First-principles data

Y-doped polar orthorhombic HfO2 (Pca2₁) with Y on 6.25% of cation sites and charge-compensating vacancies on 1.56% of O sites, ε = -3% (biaxial), (111) film, Hf30Y2O63 SQS supercell, uniform P reversal, oxygen moving across the cation planes via a Pbcm structure / r²SCAN (remark: the same calculation in r2SCAN+rVV10 missed its lab check; real films switch at far lower fields) / intrinsic coercive field for forward switching, from the steepest slope of the energy path: 16.3 MV/cm / intrinsic E_c from the steepest slope of the path (backward): 16.5 MV/cm
bare (0001)-oriented Ru, band of the C-H stretch of CH3 bonded to Si (the lower in wavenumber of 2 such; one mode per cell) at the reacting site after the step SiMe3* → SiMe2* + Me* (earlier: SiMe3(NMe2) dissociates at its bond to NMe2), in-plane cell area of 1.0 nm² / r2SCAN+rVV10 (remark: such values missed their lab check in r2SCAN+rVV10; the product may have lower forms) / harmonic vibrational frequency: 2758 1/cm / ν_anh (Morse estimate): 2626 1/cm / harmonic wavenumber with deuterium substituted for hydrogen: 2009 1/cm
rutile germania, Mo(Ge) center, overall spin moment 2 μB when the defect charge is 0, 3 μB when it is -1 / HISS (remark: such values missed their lab check) / E_opt (vertical), electron photoionization to the conduction band from charge -1: 1.84 eV / vertical emission energy for radiative hole capture at charge state -1: 3.19 eV
Si(001)–HfO2 interface, O atom (bonded to 4 Hf at 2.09 to 2.26 Å; 2.5 Å from the defect's centre; 3.9 Å into the amorphous HfO2 from the interface) at an O vacancy (charge 0; 5.3 Å into the amorphous HfO2 from the interface) in a stack / HSE06 ΔSCF (remark: atoms' shifts narrowly missed their lab check; one small model of the interface) / oxygen 1s binding energy minus its average over the interior of the amorphous HfO2 lacking the defect: -0.20 eV